Computed values

Calculations on La13Gd3O24 (C2) with r²SCAN yield an elastic modulus c44 of 53.7 GPa, an elastic modulus c55 of 36.0 GPa, an elastic modulus c66 of 50.5 GPa, an elastic modulus c15 of -0.4 GPa, an elastic modulus c25 of -0.2 GPa and an elastic modulus c35 of -0.5 GPa.

Calculations on Ag2CdSiS4 (Pmn21) with r²SCAN yield an elastic modulus c44 of 13.4 GPa, an elastic modulus c55 of 15.6 GPa and an elastic modulus c66 of 13.8 GPa.

With r2SCAN+U, we obtain for dwornikite (NiSO4·H2O) an elastic modulus c46 of 6.9 GPa.

Calculations on Dy5Mg24 (I-43m) with r²SCAN yield an elastic modulus c11 of 83.2 GPa, an elastic modulus c12 of 21.2 GPa and an elastic modulus c44 of 20.1 GPa.

With r²SCAN, we obtain for BaLa(BO3)2 (C2/c) an elastic modulus c46 of -4.5 GPa.

With r2SCAN+rVV10, we obtain for ZrTaS4 (C2/m) an elastic modulus c44 of 57.5 GPa, an elastic modulus c55 of 37.5 GPa, an elastic modulus c66 of 19.6 GPa, an elastic modulus c15 of -10.1 GPa, an elastic modulus c25 of -6.0 GPa and an elastic modulus c35 of -41.8 GPa.

Calculations on C9H16B9CoP2 (P-1) with r2SCAN+rVV10 yield an elastic modulus c44 of 4.6 GPa, an elastic modulus c55 of 8.0 GPa, an elastic modulus c66 of 5.9 GPa, an elastic modulus c14 of 0.8 GPa, an elastic modulus c15 of 1.0 GPa and an elastic modulus c16 of -1.4 GPa.

With r²SCAN, we obtain for TiNiZn (Cmcm) an elastic modulus c11 of 262 GPa, an elastic modulus c12 of 118 GPa, an elastic modulus c13 of 102 GPa, an elastic modulus c22 of 181 GPa, an elastic modulus c23 of 138 GPa and an elastic modulus c33 of 249 GPa.

With r2SCAN+rVV10, we obtain for Ba5Sb3O (I4/mcm) an elastic modulus c11 of 58.7 GPa, an elastic modulus c12 of 11.4 GPa, an elastic modulus c13 of 21.7 GPa, an elastic modulus c33 of 49.2 GPa, an elastic modulus c44 of 26.4 GPa and an elastic modulus c66 of 20.4 GPa.

With r2SCAN+rVV10, we obtain for La8Sn3Bi3 (C2) an elastic modulus c11 of 86.0 GPa, an elastic modulus c12 of 30.4 GPa, an elastic modulus c13 of 40.1 GPa, an elastic modulus c22 of 98.0 GPa, an elastic modulus c23 of 30.3 GPa and an elastic modulus c33 of 85.2 GPa.

With r²SCAN, we obtain for ZrTi2Ni3PdAs4 (Pm) an elastic modulus c11 of 203 GPa, an elastic modulus c12 of 105 GPa, an elastic modulus c13 of 96.4 GPa, an elastic modulus c22 of 223 GPa, an elastic modulus c23 of 113 GPa and an elastic modulus c33 of 267 GPa.

With r²SCAN, we obtain for VAu5 (Cmmm) an elastic modulus c11 of 178 GPa, an elastic modulus c12 of 126 GPa, an elastic modulus c13 of 130 GPa, an elastic modulus c22 of 175 GPa, an elastic modulus c23 of 142 GPa and an elastic modulus c33 of 174 GPa.